{"formula": "Ni(tmeda)Cl2* + AlH3* -> Ni(tmeda)Cl* + AlH3Cl* on the Al-terminated (100) surface of NiAl", "case": "tmeda: tetramethylethylenediamine", "xc": "harmonic transition-state theory on optB88-vdW//rev-vdW-DF2", "remark": "the same calculation in rev-vdW-DF2 missed its lab check on barriers", "log10 k_fwd (s⁻¹ per site, unit coverages) at 200 °C": 7.7, "log10 k_fwd (s⁻¹ per site, unit coverages) at 300 °C": 8.7, "log10 k_fwd (s⁻¹ per site, unit coverages) at 400 °C": 9.4, "300 °C reverse rate constant per site at unit coverages, log10(k/s⁻¹)": 7.1}
{"formula": "elementary step SiCl4* → SiCl3* + Cl* on the Si termination of TaSi2(10-12) at 6.5 nm⁻² I precoverage", "case": "slab cell with a surface area of 1.53 nm²", "xc": "harmonic transition-state theory on r²SCAN+rVV10//rev-vdW-DF2", "remark": "the same calculation in rev-vdW-DF2 missed its lab check on clean surfaces' barriers; the barrier may be too high, as the path starts above the reactants' lowest state; the surface itself rearranges; the layer rearranges into a higher form than its reference, and a lower one may exist; the search may have missed a lower arrangement of the layer; DFT didn't follow the whole path; may be too fast, as any rise to the separated fragments isn't counted", "log10 of the reactive sticking coefficient at 300 °C, neglecting site blocking by the layer": -28.6}
{"formula": "protolytic cleavage of a ligand from MoF5 by (CH3)2NNH2 yielding Mo(CH3N(CH3)NH)F4 and HF in the gas phase", "xc": "ωB97M-V//ωB97X-D3(BJ)", "remark": "this method missed its lab check on activation energies; the saddle lies below the separated products", "enthalpy of activation at 298 K (doublet pathway, from separated reactants) [kJ mol⁻¹]": -67.7}
{"formula": "(0001) surface of β-Si3N4 covered with NH2 (6.0 nm⁻²) and NH (6.0 nm⁻²)", "case": "reaction N-H* + Ti(OMe)4 → N-Ti(OMe)3* + MeOH (first ligand exchange), A_cell = 1.50 nm²", "xc": "RPBE//r²SCAN+rVV10", "remark": "r2SCAN+rVV10 missed its lab check on barriers", "transition-state energy above the adsorbed reactants [eV]": 0.61, "ΔE_TS (vs. separated reactants) [eV]": 1.35, "reverse energy barrier from the product state before desorption [eV]": 0.41, "maximum rise in energy from any state to a later one on the full reaction and desorption profile [eV]": 1.35}
{"formula": "silicon carbide", "sg": "No. 216", "case": "Sc on Si's site at the C core of the Lomer edge dislocation, Burgers vector 1/2⟨110⟩, line along ⟨110⟩, glide plane (001), core structure: 5/7 ring, one defect per 12.3 Å of line", "xc": "r²SCAN", "remark": "the crystal between the cell's cores is strongly sheared", "nearest-neighbor distance of Sc at the dislocation core, charge state -1 [Å]": 2.18, "q_Löwdin(Sc) at the dislocation core, defect charge q = -1 [e]": 1.16, "lowest-energy site to core center distance (q = -1) [Å]": 3.0, "excess Voronoi volume of its most stable site in the clean dislocation core, for charge state -1 [%]": 19.8}
{"formula": "non-crystalline InGaZnO4 with OH, rearranged, then with added HF at an areal density of 5.2 nm⁻²", "case": "recoil ejection of Zn(OH2) from the surface, E_recoil = 14.45 eV applied to Zn(OH2) as a whole along the outward surface normal, 2 Zn-O and 2 Zn-F surface bonds, Zn 2.09 Å below the topmost atom, 1.16 nm² cell, 0 K, single trajectory, desorbing fragment = kicked atoms and any ligands dragged along, minus those lost", "xc": "r²SCAN molecular dynamics", "remark": "may be off, as the trajectory didn't conserve energy well; a learned potential made the glass", "F_restore on the departing fragment, t = 8.8 fs [eV/Å]": 1.98, "F_restore on the departing fragment, t = 17.8 fs [eV/Å]": 3.39, "F_restore on the departing fragment, t = 28.3 fs [eV/Å]": 4.76, "F_restore on the departing fragment, t = 38.8 fs [eV/Å]": 5.40, "F_restore on the departing fragment, t = 52.3 fs [eV/Å]": 5.23, "F_restore on the departing fragment, t = 68.8 fs [eV/Å]": 4.32}
{"formula": "bare WO3(001) slab of the monoclinic polymorph", "case": "reaction MeOH → OMe* + H* (dissociative adsorption), in-plane supercell area 1.08 nm²", "xc": "ωB97M-V//r²SCAN+rVV10", "remark": "not checked against measurements", "ΔE_ads before reaction (negative if bound) [eV]": -1.32, "reaction energy ΔE, separated reactants → product [eV]": -0.08, "ΔE_rxn from the separated reactants to the product, at the most favourable site found [eV]": -0.46}
{"formula": "(101) face of α-cristobalite (SiO2) bearing 4.9 single silanols (≡Si–OH) per square nanometre", "case": "reaction B-O-H* + AlMe3 → B-O-AlMe2* + CH4 (next cycle's ligand exchange; following O-H* + BCl3 → O-BCl2* + HCl and then O-BCl2* + H2O → O-BCl(OH)* + HCl and then O-BCl(OH)* + H2O → O-B(OH)2* + HCl; the grafted B is bonded to one O of the surface), A_cell = 1.63 nm²", "xc": "r²SCAN+rVV10", "remark": "not checked against measurements; other bonds change too", "reaction energy with reactants and products at infinite separation [eV]": -2.74, "pre-desorption reaction energy E_rxn (vs. separated reactants) [eV]": -2.92, "energy required to desorb the gaseous product [eV]": 0.19}
{"formula": "zinc blende BeO with Zn on 33.3% of the cation sites", "case": "stress-free, one quasi-random Be32Zn16O48 cell", "xc": "HSE06 on r²SCAN+rVV10 geometries", "remark": "not checked against measurements", "ΔE_VBM with respect to the wurtzite phase (aligned at anion sites) [eV]": -0.09, "conduction band minimum relative to that of the wurtzite phase, anion-aligned [eV]": -0.14}
{"formula": "RuAl", "sg": "Pm-3m", "case": "randomly placed Sb atoms on Al sites, 25.0 per 100 lattice sites, or 50% of the Al sites, atoms at rest, averaged over directions", "xc": "PBEsol + Kubo-Greenwood", "remark": "the extrapolation to zero broadening is over 20% unsure", "ρ_0 [μΩ·cm]": 31.5, "ρ_res/c (c = defect concentration) [μΩ cm per % of sites]": 1.3}
{"formula": "amorphous In2O3 (a-In2O3)", "case": "In atom (bonded to 6 O; 3.35 Å from the defect) at an O vacancy holding two H (charge 0; as two H on metals; the missing O was bonded to 3 In; nearest metals In at 2.2 Å, In at 2.3 Å, In at 2.4 Å, In at 3.2 Å and In at 3.2 Å)", "xc": "r²SCAN", "remark": "not checked against measurements; a learned potential made the glass; with the core hole its sign may differ", "initial-state chemical shift of the In 1s binding energy from its mean in the defect-free film [eV]": -0.15, "initial-state contribution to the In 1s binding energy shift, referenced to the same atom with no defect present [eV]": -0.26}
{"formula": "ZrO2 + 6.25 at.% La (cation basis), orthorhombic Pbca, antipolar, with 1.56% of O sites empty to balance the dopant charge", "case": "in-plane lattice fixed to the polar phase's (111) plane at -3% biaxial strain, most stable orientation of this phase, one Zr30La2O63 special quasirandom structure", "xc": "HSE06 on r²SCAN+rVV10 geometries", "remark": "not checked against measurements", "HOMO energy relative to the polar Pca2_1 film, anion-aligned [eV]": 0.01, "ΔE_CBM vs polar Pca21 film (anion alignment) [eV]": -0.27}
{"formula": "first TS for hydrolysing the Si-N bond of the SiF3-NHBH2 cluster, a model of SiBN, in acid with H3O⁺ in water", "case": "3 further explicit waters, etchant at 1 mol/L, associative path; at this point: Si-O forms", "xc": "ωB97M-V/SMD//B3LYP-D4", "Si-N WBO (bond to leaving group)": 0.75, "IAO atomic charge at the Si centre [e]": 2.04, "IAO partial charge of the leaving nitrogen atom [e]": -0.98, "forming-bond Si–O Wiberg index": 0.23}
{"formula": "A-type lanthanum oxide", "case": "manganese at the lanthanum position, charge 0, spin 2, about C1 symmetry, nucleus: La with 7 O at 2.34 to 2.98 Å, 3.91 Å from the atom with the most spin", "xc": "r²SCAN on HSE06 geometries", "atomic spin population (Voronoi partitioning) [electrons]": 0.004}
{"formula": "dimolybdenum carbide", "sg": "No. 60", "case": "platinum at the carbon position", "xc": "RPBE on r²SCAN geometries", "remark": "not checked against measurements", "defect formation energy of dissolved Pt, carbon chemical potential from diamond, Pt from its bulk [eV]": 5.08}
{"formula": "Hf0.5Zr0.5O2 + 6.25 at.% Sr (cation basis), orthorhombic Pbca, antipolar, with 3.12% of O sites empty to balance the dopant charge", "case": "in-plane lattice fixed to the polar phase's (001) plane at 0% biaxial strain, most stable orientation of this phase, one Hf15Zr15Sr2O62 special quasirandom structure", "xc": "r²SCAN+rVV10", "remark": "not checked against measurements", "shortest pseudocubic lattice parameter [Å]": 5.046, "intermediate pseudocubic lattice constant [Å]": 5.103, "longest edge of the pseudocubic cell [Å]": 5.275}
{"formula": "titanium", "sg": "No. 194", "case": "free-standing 0.42 nm diameter [10-10] nanowire, 4 atoms per unit cell", "xc": "PBEsol on rescaled r²SCAN geometries", "remark": "not checked against measurements", "per-atom excess energy E_exc vs. bulk (0 K) [eV/atom]": 2.465, "excess energy per unit nominal surface area at 0 K [J/m²]": 2.43}
{"formula": "hydroxylated (001) face of anatase-phase TiO2 bearing 4.7 terminal OH groups per square nanometer", "case": "Cl atom (in Cl3Si; bonded to Si; one of 3 alike) of the adsorbed product of the step O-H* + SiCl4 → O-SiCl3* + HCl, adsorbate coverage of 0.78 per nm²", "xc": "r²SCAN+rVV10", "remark": "the real surface's full reconstruction is left out; the product may have lower forms", "chlorine–silicon bond length [Å]": 2.02, "height relative to the topmost heavy atom of the surface before adsorption [Å]": 2.9}
{"formula": "wurtzite gallium nitride", "case": "arsenic at the nitrogen position paired with a nitrogen interstitial, spin state with total moment 0 μB for defect charge +1 and 1 μB for defect charge 0, metastable form of the defect at charge +1", "xc": "HISS", "remark": "the pair isn't bound at some charges; such values missed their lab check", "vertical luminescence energy for conduction-band electron capture, initial defect charge +1 [eV]": 1.77, "vertical electron photoionization energy of the defect in charge state 0 [eV]": 2.81, "vertical luminescence energy for valence-band hole capture, initial defect charge 0 [eV]": 1.25, "vertical hole photoionization energy of the defect in charge state +1 [eV]": 2.29}
{"formula": "OH/H-terminated AlN(10-10) (one OH per surface Al, one H per surface N)", "case": "reaction O-H* + ZnEt2 → O-ZnEt* + C2H6 (first ligand exchange), A_cell = 0.93 nm²", "xc": "HSE06-D3(BJ)//r²SCAN+rVV10", "remark": "not checked against measurements", "pre-reaction adsorption energy (negative = energetically favorable) [eV]": -0.97, "reaction energy with reactants and products at infinite separation [eV]": -1.46, "pre-desorption reaction energy E_rxn (vs. separated reactants) [eV]": -1.77, "energy required to desorb the gaseous product [eV]": 0.31}
{"formula": "O vacancy near an interface of the HfO2/SiO2/Si(001) stack", "case": "1.7 Å inside a-SiO2, from interface 3, the second interface of SiO2 with HfO2, at a 2-fold Si-coordinated site", "xc": "HISS", "remark": "one site in one model; not converged with the cell's size; the same calculation in HSE06 missed its lab check", "Hubbard U of the defect level, U_eff, with q = +1 as the middle charge state [eV]": -1.81}
{"formula": "P at the coincidence interface of Rh(111) with two sheets of graphene", "case": "one solute atom per 0.81 nm², matched at 13:16 surface cells, rotated by 13.9°, graphene strained by -1.6% and -1.6%", "xc": "r²SCAN+rVV10", "remark": "not checked against measurements; an idealized interface, with no sites tried inside the graphene; the host has moments that may be an artifact", "free-surface segregation energy from a substitutional site in bulk Rh (negative if bound) (solute on the graphene fracture surface) [eV]": 3.78}
{"formula": "monoclinic HfO2", "sg": "P21/c", "case": "Si on Hf's site next to Ti on Hf's site, in its lowest form at each charge", "xc": "r²SCAN", "remark": "the spin is unsure; not checked against measurements", "(−1/−2) defect level above the top of the valence band [eV]": 4.03, "pressure coefficient of the (-1/-2) transition level relative to the valence band maximum [meV/GPa]": 26, "pressure coefficient of the (-1/-2) transition level relative to the conduction band, as depth below the CBM [meV/GPa]": -20}
{"formula": "cubic Y2O3", "sg": "Ia-3", "case": "Ge on Y's site next to Ge on Y's site, charge +1, spin 1/2, on the Y site with 6 O at a mean 2.28 Å and the Y site with 6 O at a mean 2.28 Å, about C1 symmetry, nucleus: O with 3 Y at 2.17 to 2.23 Å, 2.59 Å from the atom with the most spin", "xc": "r²SCAN on HSE06 geometries", "remark": "this charge is never the stable one", "eQV_zz/h at the ¹⁷O nucleus [MHz]": -2.00, "atomic spin population (Voronoi partitioning) [electrons]": 0.074}
{"formula": "Gd-substituted rutile TiO2 with interstitial hydrogen (16-f.u. supercell, 1 Gd_Ti, 1 H_i)", "case": "lowest-energy configuration found, relaxed to zero stress, space group P1, parent rutile axes with a ≤ b", "xc": "GGA-PBEsol", "remark": "not checked against measurements; the rutile cell can't hold a distortion that may lower it; the cell is polar, so this may be a frozen ferroelectric's response; undoped rutile TiO2 comes out much too soft; includes local shifts around the defects", "ionic polarization P_ion (nominal charges) [μC/cm²]": 11.2}
{"formula": "atomic O adsorbed on Mo(321) precovered with 1.8 acac per nm²", "case": "1.67 nm² cell, acac: acetylacetonate", "xc": "rev-vdW-DF2", "remark": "the layer has a lower arrangement that the search missed", "shortest O–Mo bond length between adsorbate and surface [Å]": 1.88}
{"formula": "Sn-for-Si substitution near the SiO2/Si3N4 interface", "case": "z = 1.2 Å into a-SiO2 (z = 0 at interface 2), bonding neighbors: 1 N, 3 O", "xc": "TASK", "remark": "one site in one model; the same calculation in HSE06 missed its lab check", "Hubbard U of the defect level, U_eff, with q = -1 as the middle charge state [eV]": 0.50}
{"formula": "magnesium oxide", "sg": "No. 225", "case": "silver at the magnesium position, total magnetic moment 1 μB for q = 0 and 0 μB for q = -1", "xc": "HSE", "remark": "such values missed their lab check", "energy released on relaxing charge state 0 from the equilibrium geometry of charge state -1 to its own [eV]": 1.22, "Huang–Rhys S of the final charge state 0 after a vertical transition at the geometry of charge state -1": 18, "effective vibrational energy ħΩ of the charge 0 state along the 0/-1 configuration coordinate [meV]": 59, "energy released on relaxing charge state -1 from the equilibrium geometry of charge state 0 to its own [eV]": 1.34, "Huang–Rhys S of the final charge state -1 after a vertical transition at the geometry of charge state 0": 20, "effective vibrational energy ħΩ of the charge -1 state along the 0/-1 configuration coordinate [meV]": 61}
{"formula": "clean Si(100)-p(2×2) with buckled dimers", "case": "one impact of a neutral 25 eV Ar atom, incidence at 75° to the normal, projectile path 1.56 Å from Si at the surface top and 1.55 Å from Si 0.7 Å under the surface top, 0 K slab, depths from the highest atom of the host, negative above it", "xc": "r²SCAN molecular dynamics", "remark": "one trajectory, not a mean", "E_k(slab) after 36.7 fs [eV]": 0.01, "E_k(slab) after 42.7 fs [eV]": 0.05, "E_k(slab) after 52.7 fs [eV]": 0.95, "E_k(slab) after 74.8 fs [eV]": 3.41, "E_k(slab) after 108.2 fs [eV]": 1.99, "E_k(slab) after 141.3 fs [eV]": 2.50}
{"formula": "heteroepitaxial Si0.5Ge0.5 on Si(001) constrained to the substrate's in-plane lattice constant", "case": "Ge vacancy (charge -1; spin moment 1 μB; 4.9 Å into the Si0.5Ge0.5 from the interface; nearest its centre are Si at 2.0 Å, Ge at 2.0 Å and Ge at 2.0 Å) in a stack", "xc": "PBEsol on HSE06 geometries", "remark": "atoms' shifts narrowly missed their lab check; one small model of the interface", "initial-state contribution to the defect-induced Si 2p binding-energy shift of an atom 2.0 Å from the defect's center [eV]": 0.30, "defect-induced Ge 2p BE shift without final-state effects (one atom 2.0 Å from the defect center, lower signed value of the 2 site types there) [eV]": -0.52, "defect-induced chemical shift of the germanium 2p binding energy (initial state, one atom, higher-valued of 2 environments at 2.0 Å from the defect centre) [eV]": -0.10, "initial-state contribution to the defect-induced Si 2p binding-energy shift of an atom 2.1 Å from the defect's center [eV]": -0.31, "defect-induced initial-state Ge 2p binding-energy shift averaged over 2 atoms 3.5 Å from the defect center [eV]": -0.05, "defect-induced initial-state Si 2p binding-energy shift averaged over 2 atoms 3.7 Å from the defect center [eV]": -0.11}
{"formula": "first saddle point on the reaction path for Si–N bond breaking by water with NH3 assistance in the water-solvated SiN_x model cluster Si(NHSiH3)F2-NHSiH3", "case": "3 further explicit waters, etchant at 1 mol/L, associative path; at this point: Si-O forms and H transfer", "xc": "B3LYP-D4/C-PCM", "Si–N_LG distance (LG: leaving group) [Å]": 1.697, "imaginary frequency magnitude [cm^-1]": 42, "length of the partially formed Si-O bond [Å]": 2.625, "forming bond–leaving group bond angle [°]": 83}
{"formula": "reaction Hf(CH3O)(MeCp)2(CH3)* + H* → Hf(CH3O)(MeCp)2* + CH4* on Si-terminated HfSi(210) (axes b < c < a)", "xc": "RPBE//rev-vdW-DF2", "remark": "this method puts whole depositions too far uphill", "ΔE of reaction with adsorbates at infinite separation [eV]": -0.96}